HSE06 (relaxed in HSE06) predicts that interstitial H in amorphous SnO2 (156-atom sample no. 2, Fermi level at the conduction band minimum, against ½H2) (remark: a learned potential made the glass; not checked against measurements; includes a lasting rearrangement of the glass) has a most-stable-site formation energy (charge -1, OH plus two adjacent trapped electrons) of -0.79 eV. HSE06 (relaxed in HSE06) gives H at an interstitial site in amorphous Sn-Zn oxide (Sn:Zn = 1:2 at. ratio) (structure 5, 154 atoms per cell, EF = EC, μ = ½E(H2)) (remark: a learned potential made the glass; not checked against measurements; includes a lasting rearrangement of the glass) a most-stable-site formation energy (charge -1, OH plus two adjacent trapped electrons) of -0.92 eV.